Computed values

| compound | symmetry | system | measured | functional | result |
|---|---|---|---|---|---|
| monoclinic Co2Ir2CuRu2 intermetallic | Pm | - | - | PBEsol | electronic density of states near the Fermi level (within about 0.4 eV) 1.114 states/eV per atom; spin polarization near E_F -18.03 %; largest local magnetic moment (spin contribution) 1.776 μ_B |
| trigonal ordered Hf1.5Zr3Ti1.5FeSe2 | P31m | - | - | r2SCAN | electronic density of states near the Fermi level (within about 0.4 eV) 0.722 states/eV per atom |
| orthorhombic Co6Mg3Al2Si (cobalt magnesium aluminum silicide) | Immm | - | - | AM05 | electronic density of states near the Fermi level (within about 0.4 eV) 0.695 states/eV per atom |
| cubic ReNiSn intermetallic | F-43m | - | - | rMS-RPBEl | electronic density of states near the Fermi level (within about 0.4 eV) 0.929 states/eV per atom; spin polarization near E_F -25.53 %; largest local magnetic moment (spin contribution) 1.817 μ_B |
| orthorhombic Ni5In2 intermetallic | Cccm | (001) in-plane biaxial strain of -3% | - | r2SCAN | electronic density of states near the Fermi level (within about 0.4 eV) 0.855 states/eV per atom; elastic strain energy 19.16 meV per atom; avg. in-plane stress (+ = tension) -7.694 GPa |
| trigonal TaW3Se5Te3 | P3m1 | - | - | PBEsol+SOC | electronic density of states near the Fermi level (within about 0.4 eV) 0.506 states/eV per atom |
| monoclinic Zr4HfAlN6 (zirconium hafnium aluminum nitride) | C2/m | (001) in-plane biaxial strain of -0.5% | - | HISS | electronic density of states near the Fermi level (within about 0.4 eV) 0.195 states/eV per atom |
| tetragonal CrN (chromium nitride) | I4/mmm | (110) in-plane biaxial strain of +1% | unstrained CrN (phase not stated): ordered moment = 2.4 μB (for Cr, 77 K) | MVS | electronic density of states near the Fermi level (within about 0.4 eV) 0.204 states/eV per atom; largest local magnetic moment (spin contribution) 2.702 μ_B |
| Zr3Ti3C2N4 | Pmm2 | -1.2% uniaxial strain along [010] | - | r2SCAN | electronic density of states near the Fermi level (within about 0.4 eV) 0.323 states/eV per atom; elastic strain energy 2.582 meV per atom; σ_uniaxial (tensile > 0) -6.228 GPa |
| tetragonal NiTeO | P4/nmm | - | - | LDA+SOC | electronic density of states near the Fermi level (within about 0.4 eV) 0.757 states/eV per atom |
| C12H36Br2P4Tc | I-42m | at 1 GPa | - | r²SCAN+rVV10 | electronic density of states near the Fermi level (within about 0.4 eV) 0.051 states/eV per atom; spin polarization near E_F -99.18 %; largest local magnetic moment (spin contribution) 0.817 μ_B |
| trigonal TaTi4S7Se3 | P3m1 | in the TaSn4S7Se3 lattice | - | rev-vdW-DF2 | electronic density of states near the Fermi level (within about 0.4 eV) 0.605 states/eV per atom |